crystal & symmetry & case & functional & strain energy [meV atom⁻¹] & half-trace of the in-plane stress tensor (compression negative) [GPa] \\
\hline
SrCaTi2O6 & Cmcm & +2% biaxial strain in the (001) plane & DFT-PBE & 8.857 & 6.126 \\